Computed values

r²SCAN run on Li4PbCrO6 [C2, No. 5] finished: mean Bader charge on lithium atoms = 0.90 e, mean Bader charge on lead atoms = 2.07 e, mean Bader charge on chromium atoms = 2.04 e, mean Bader charge on oxygen atoms = -1.29 e
r2SCAN+rVV10 run on CsH2SI [Pmma, No. 51] finished: mean Bader charge on cesium atoms = 0.84 e, mean Bader charge on hydrogen atoms = 0.03 e, mean Bader charge on sulfur atoms = -0.16 e, mean Bader charge on iodine atoms = -0.74 e
r²SCAN run on Cu12GaGe3 [P4/mmm, No. 123] finished: mean Bader charge on copper atoms = 0.01 e, mean Bader charge on gallium atoms = 0.24 e, mean Bader charge on germanium atoms = -0.11 e
r²SCAN run on Mg4Au [I4/m, No. 87] finished: mean Bader charge on magnesium atoms = 0.88 e, mean Bader charge on gold atoms = -3.53 e
r²SCAN run on Sr3Ag3Zn [C2/m, No. 12] finished: mean Bader charge on strontium atoms = 1.30 e, mean Bader charge on silver atoms = -1.17 e, mean Bader charge on zinc atoms = -0.39 e
r²SCAN run on Rb2O2 [Immm] finished: mean Bader charge on rubidium atoms = 0.82 e, mean Bader charge on oxygen atoms = -0.82 e
r²SCAN run on AgRhF6 [Fm-3m, No. 225] finished: mean Bader charge on silver atoms = 1.09 e, mean Bader charge on rhodium atoms = 2.23 e, mean Bader charge on fluorine atoms = -0.55 e
r²SCAN run on Nb3Mo7 [C2/m, No. 12] finished: mean Bader charge on niobium atoms = 0.64 e, mean Bader charge on molybdenum atoms = -0.27 e
r²SCAN run on β-Y2NCl3 [C2/m, No. 12] finished: mean Bader charge on yttrium atoms = 2.08 e, mean Bader charge on nitrogen atoms = -1.85 e, mean Bader charge on chlorine atoms = -0.77 e
r2SCAN+rVV10 run on C4H10ClN [Pnma, No. 62] finished: mean Bader charge on carbon atoms = 0.15 e, mean Bader charge on hydrogen atoms = 0.13 e, mean Bader charge on nitrogen atoms = -1.14 e, mean Bader charge on chlorine atoms = -0.75 e
r²SCAN run on PdPtZn [Cmcm] finished: mean Bader charge on palladium atoms = -0.11 e, mean Bader charge on platinum atoms = -0.50 e, mean Bader charge on zinc atoms = 0.61 e
r²SCAN run on Ta3S4 [P6_3/m, No. 176] finished: mean Bader charge on tantalum atoms = 1.48 e, mean Bader charge on sulfur atoms = -1.11 e